Calculated properties

Li₂ScTlS₂Se₂ (space group P1, #1), -2.25% uniaxial strain along [010] | HSE06 | first-shell Tl bond distance (max.): 2.639 angstrom | average transverse strain: 0.884 %
KTlSeS (space group Ima2), +0.75% uniaxial strain along [010] | r²SCAN | first-shell Tl bond distance (max.): 2.688 angstrom | average transverse strain: -0.129 %